DFT results

Pb<sub>3</sub>Se<sub>2</sub>S (P6<sub>3</sub>/mmc, hexagonal) | r²SCAN+rVV10 | calculated density: 7.97 g/cm³ | energy relative to the most stable decomposition products: 32 meV atom⁻¹ | E<sub>coh</sub>: 3.60 eV/atom
Fe<sub>3</sub>Zn (Pm-3m, cubic) | revTPSS | calculated density: 8.35 g/cm³ | DOS at the Fermi level: 0.72 per eV per atom
Au<sub>4</sub>InGa<sub>3</sub>O<sub>8</sub> (P6<sub>3</sub>/mmc, hexagonal) | DFT-r2SCAN | calculated density: 10.15 g/cm³ | E<sub>coh</sub>: 4.23 eV/atom
AlSi<sub>8</sub>As (Pmn2<sub>1</sub>, orthorhombic) | r²SCAN+rVV10 | calculated density: 2.63 g/cm³ | energy relative to the most stable decomposition products: 40 meV atom⁻¹ | E<sub>coh</sub>: 4.62 eV/atom
CsAsO<sub>3</sub> (P-42<sub>1</sub>c, tetragonal) | DFT-r2SCAN | calculated density: 4.22 g/cm³ | energy relative to the most stable decomposition products: 12 meV atom⁻¹ | E<sub>coh</sub>: 4.08 eV/atom
Sc<sub>3</sub>Ru<sub>4</sub>Sn (P4/mmm, tetragonal) | DFT-r2SCAN | calculated density: 8.39 g/cm³ | energy relative to the most stable decomposition products: 48 meV atom⁻¹ | E<sub>coh</sub>: 5.59 eV/atom | DOS at the Fermi level: 0.78 per eV per atom
2H-LiNbS<sub>2</sub> | DFT-r2SCAN | calculated density: 4.29 g/cm³ | energy relative to the most stable decomposition products: -61 meV atom⁻¹ | E<sub>coh</sub>: 4.98 eV/atom
TaW<sub>2</sub> (Fmmm, orthorhombic) | DFT-r2SCAN | calculated density: 18.44 g/cm³ | energy relative to the most stable decomposition products: 51 meV atom⁻¹ | E<sub>coh</sub>: 8.03 eV/atom | DOS at the Fermi level: 0.41 per eV per atom
NbCuSi (Pnma, orthorhombic) | DFT-r2SCAN | calculated density: 7.33 g/cm³ | energy relative to the most stable decomposition products: 23 meV atom⁻¹ | E<sub>coh</sub>: 5.50 eV/atom | DOS at the Fermi level: 0.11 per eV per atom
PbCuOSe (I4/mmm, tetragonal) | DFT-r2SCAN | calculated density: 7.33 g/cm³ | energy relative to the most stable decomposition products: 35 meV atom⁻¹ | E<sub>coh</sub>: 3.72 eV/atom | DOS at the Fermi level: 0.36 per eV per atom
La<sub>2</sub>CuAlO<sub>6</sub> (R-3, rhombohedral) | r²SCAN+U | calculated density: 6.82 g/cm³ | energy relative to the most stable decomposition products: 50 meV atom⁻¹
GeSe (Pnma, orthorhombic), spin polarization neglected | optB86b-vdW | calculated density: 5.23 g/cm³ [experiment: GeSe (orthorhombic, Pnma): density = 5.6 g/cm³ (298 K)]